Simulation summary

Within r²SCAN, Ca₂Ga₂GeO₇ (P-42₁m) is found to have a bulk modulus of 99 GPa. Within r2SCAN+rVV10, Zr2Pd (Fd-3m) is found to have a bulk modulus of 127 GPa. Within r2SCAN+rVV10, LaScGa (P4/nmm) is found to have a bulk modulus of 55 GPa. Within r2SCAN+rVV10, Mo₃Te₄ (R-3) is found to have a bulk modulus of 43 GPa.